Calculated properties

bare tungsten(110), reaction [C4H9S]* + MoCp2H2 → H* + [C4H9S]MoH(C5H5)2 (MoCp2H2 = bis(cyclopentadienyl)dihydridomolybdenum) at a full inhibitor layer of butanethiol (bound by BuSH → C4H9S* + ½ H2; 6.1 per nm²), less one molecule per cell,, 1.48 nm² periodic slab, gas held at 10 Pa by transition-state theory on r2SCAN+rVV10 (remark: not checked against measurements; from a constrained structure, not a true saddle; the reference layer relaxed to a lower form; the top may be a constrained point on the way into the layer; with estimated vibrations) -> log10 of the forward prefactor in s⁻¹ at 250 °C, with the adsorbed state as the initial state 12.2, lg(k/s⁻¹) for the reaction starting from the adsorbed state, 250 °C -17.6
non-crystalline HfO2 with 6.7 surface OH groups per square nanometer, reaction Hf(NMe2)4 → HfC8H24N4(H)* (in which the surface's O-H bond parts, with what it took from the surface in brackets; Hf(NMe2)4 = tetrakis(dimethylamido)hafnium) at a full inhibitor layer of FC6H4NH2 (bound by FC6H4NH2 + OH* → C6H5NF* + H2O; 3.3 per nm²), less one molecule per cell,, 1.19 nm² periodic slab, gas held at 10 Pa by transition-state theory on r2SCAN+rVV10 (remark: not checked against measurements; from a constrained structure, not a true saddle; one patch of a glass that a learned potential made; with estimated vibrations) -> log10 of the forward prefactor in s⁻¹ at 250 °C, with the adsorbed state as the initial state 9.9, lg(k/s⁻¹) for the reaction starting from the adsorbed state, 250 °C 10.7
bare copper(111), reaction Ru(tmm)(CO)3 → Ru(tmm)(CO)2* + CO* (Ru(tmm)(CO)3 = tricarbonyl(trimethylenemethane)ruthenium) at a full inhibitor layer of pivalic acid (bound by tBuCOOH → C5H9O2* + ½ H2; 3.4 per nm²), 1.48 nm² periodic slab, gas held at 10 Pa by transition-state theory on r2SCAN+rVV10 (remark: not checked against measurements; an unconfirmed saddle; the inhibitors move aside, over an unknown barrier; with estimated vibrations) -> log10 of the forward prefactor in s⁻¹ at 250 °C, with the adsorbed state as the initial state 12.6, lg(k/s⁻¹) for the reaction starting from the adsorbed state, 250 °C -5.8, log10 of the back-reaction rate constant in s⁻¹ at 250 °C 3.0, log₁₀ of the forward reaction rate per surface site (s⁻¹) at 250 °C, back reaction ignored -15.8
bare Ru(0001), reaction Ru(tmm)(CO)3 → C7H5O3Ru* + H* (by C-H scission; Ru(tmm)(CO)3 = tricarbonyl(trimethylenemethane)ruthenium) at a full inhibitor layer of acetone (bound by acetone → C3H5O* + ½ H2; 4.4 per nm²), 1.57 nm² cell, gas at 10 Pa by transition-state theory on r2SCAN+rVV10 (remark: not checked against measurements; an unconfirmed saddle; the inhibitors move aside, over an unknown barrier; with estimated vibrations) -> log10 of the forward prefactor in s⁻¹ at 250 °C, with the adsorbed state as the initial state 12.5, lg(k/s⁻¹) for the reaction starting from the adsorbed state, 250 °C 0.0
TiN(111), with a full layer of O in the places of the next N, and H on one O in three, reaction O-[C6H11]* + Ru(EtCp)2 → O-Ru(EtCp)* + [C6H11]EtCp (Ru(EtCp)2 = bis(ethylcyclopentadienyl)ruthenium) at a full inhibitor layer of 3-hexyne (bound by hexyne + H* → C6H11*; 3.1 per nm²), 1.62 nm² cell, gas at 10 Pa by transition-state theory on r2SCAN+rVV10 (remark: not checked against measurements; from a constrained structure, not a true saddle; other bonds change too; with estimated vibrations) -> log10 of the forward prefactor in s⁻¹ at 250 °C, with the adsorbed state as the initial state 13.5, lg(k/s⁻¹) for the reaction starting from the adsorbed state, 250 °C -52.6